First-principles data

Calculations on zincblende SiGe with GFN1-xTB (tight binding) yield a G_Hill of 39.03 GPa, a Hill-averaged Young's modulus of 100.0 GPa, a relative energy E_rel (reference: P3m1 structure) of 1.26 meV atom⁻¹, a Poisson's ratio from the Hill-averaged bulk and shear moduli of 0.281 and a HV (empirical estimate) of 5.894 GPa.

With PET-OMat-S (machine-learned potential), we obtain for GeSn5N8 (space group I-4, tetragonal) a lowest ω_opt(Γ) (< 0 if imaginary) of 79.29 cm-1.